Computed values

Q: What does r2SCAN+rVV10 give for Mo3Se2S4 [P-6m2] (remark: has imaginary modes)?
A: The frequency of the most unstable phonon mode is -12 cm⁻¹ and the maximum phonon frequency is 466 cm⁻¹.

Q: What does DFT-r2SCAN give for tetragonal SrZrO3 [I4/mcm] (remark: has imaginary modes)?
A: The frequency of the most unstable phonon mode is -84 cm⁻¹ and the maximum phonon frequency is 808 cm⁻¹.

Q: What does r2SCAN+rVV10 give for simple cubic bismuth (remark: has imaginary modes)?
A: The frequency of the most unstable phonon mode is -96 cm⁻¹ and the maximum phonon frequency is 90 cm⁻¹.

Q: What does r2SCAN+rVV10 give for Ba(SH)2 [P-3m1] (remark: has imaginary modes)?
A: The frequency of the most unstable phonon mode is -27 cm⁻¹ and the maximum phonon frequency is 2675 cm⁻¹.

Q: What does DFT-r2SCAN give for magnesium hafnate [Pnma] (remark: has imaginary modes)?
A: The frequency of the most unstable phonon mode is -132 cm⁻¹ and the maximum phonon frequency is 769 cm⁻¹.

Q: What does DFT-r2SCAN give for Cs2Na12S7 [P-3] (remark: has imaginary modes)?
A: The frequency of the most unstable phonon mode is -53 cm⁻¹, the maximum phonon frequency is 305 cm⁻¹ and the maximum ω_LO(Γ) is 305 cm⁻¹.

Q: What does r2SCAN+U give for BaErFe4O7 [C2] (remark: has imaginary modes)?
A: The frequency of the most unstable phonon mode is -134 cm⁻¹, the maximum phonon frequency is 661 cm⁻¹ and the maximum ω_LO(Γ) is 648 cm⁻¹.

Q: What does r2SCAN+rVV10 give for Nb2NiSe2S4 [C2/m] (remark: has imaginary modes)?
A: The frequency of the most unstable phonon mode is -22 cm⁻¹.

Q: What does r2SCAN+U give for Ag2CuMnF8 [I-4m2] (remark: has imaginary modes)?
A: The frequency of the most unstable phonon mode is -101 cm⁻¹.

Task: estimate the r2SCAN+rVV10 result for SrLaCuSeS2 [Cmcm] (remark: has imaginary modes).
Answer: frequency of the most unstable phonon mode -31 cm⁻¹, maximum phonon frequency 295 cm⁻¹ and maximum ω_LO(Γ) 295 cm⁻¹

Q: What does DFT-r2SCAN give for AgPtCl2F4 [C2/m] (remark: has imaginary modes)?
A: The frequency of the most unstable phonon mode is -20 cm⁻¹.

Q: What does DFT-r2SCAN give for Ca4Ti3O10 [I4/mmm] (remark: has imaginary modes)?
A: The frequency of the most unstable phonon mode is -205 cm⁻¹, the maximum phonon frequency is 893 cm⁻¹ and the maximum ω_LO(Γ) is 830 cm⁻¹.

Task: estimate the r2SCAN+rVV10 result for Ba3CrS5 [P6_3/mcm] (remark: has imaginary modes).
Answer: frequency of the most unstable phonon mode -139 cm⁻¹ and maximum phonon frequency 330 cm⁻¹

Q: What does r2SCAN+rVV10 give for CuTiSn2S5 [Cmc2_1] (remark: has imaginary modes)?
A: The frequency of the most unstable phonon mode is -41 cm⁻¹ and the maximum phonon frequency is 359 cm⁻¹.

Task: estimate the DFT-r2SCAN result for Ag2RuF6 [P4_2/mnm] (remark: has imaginary modes).
Answer: frequency of the most unstable phonon mode -40 cm⁻¹, maximum phonon frequency 610 cm⁻¹ and maximum ω_LO(Γ) 609 cm⁻¹

Q: What does r2SCAN+rVV10 give for B2 lead(II) telluride (remark: has imaginary modes)?
A: The frequency of the most unstable phonon mode is -74 cm⁻¹ and the maximum phonon frequency is 105 cm⁻¹.